Calculations on the (0 1 0) facet of PbS3Zr (#62) (7.4-Å-thick slab) with LDA yield an EA of 4.6 eV. With RPBE, we obtain for a freestanding sheet of rhombohedral bismuth selenide (3 ML) an EA of 5.0 eV.